G0W0 from r²SCAN gives In4Se3S2 [No. 12] a G0W0 electron lifetime at 2 eV of 4.2 fs, a λ_IMFP of electrons at an energy of 2 eV (G0W0) of 2.3 nm, a λ_IMFP of electrons at an energy of 5 eV (G0W0) of 1.1 nm, an inelastic lifetime τ of 2 eV holes in the G0W0 approximation of 16.2 fs and an inelastic scattering length of holes at 2 eV in the G0W0 approximation of 4.5 nm.

DFT-r2SCAN predicts that Ca4LaBiTa2O12 [No. 1] has a heat of formation of -3.1 eV/atom.

r²SCAN+U gives Nb3V3O8 [No. 2] a mean atomic volume of 11 A^3/atom.

DFT-r2SCAN predicts that Ni6Pd [No. 148] has a shear modulus of elasticity of 91 GPa and a Young's modulus E of 239 GPa.

r²SCAN+rVV10 predicts that RbKHgGe [No. 40] has a total magnetic moment per atom of 0.0 μ_B/atom.

r²SCAN, Reuss's bound at 300 K predicts that orthorhombic lanthanum orthotantalate has a bulk modulus (Reuss bound) at 300 K calculated with r²SCAN of 121.9 GPa.

r²SCAN, from the elastic constants gives Cs2ZnPb [No. 63] a longitudinal elastic wave velocity of the polycrystalline aggregate of 1.81 km s⁻¹, a transverse elastic wave velocity v_t of the polycrystalline material of 0.86 km s⁻¹ and an elastic Debye temperature of 76 K.

DFT-r2SCAN gives Y2Au3Al5 [Cmc21] a mean atomic volume of 19 A^3/atom.

r²SCAN+rVV10 predicts that the (112) surface of In4BiTe2 [I41/amd] has a surface energy γ of 0.3 J/m^2.

DFT-r2SCAN gives strontium dioxide [No. 71] a static dielectric constant of 9.

DFT-HSE06 gives Cs6InSb3 [P21/m] a calculated bandgap energy of 1.2 eV.

DFT-HSE06 predicts that SrCd(CN2)2 [No. 166] has a heat of formation of -0.4 eV/atom.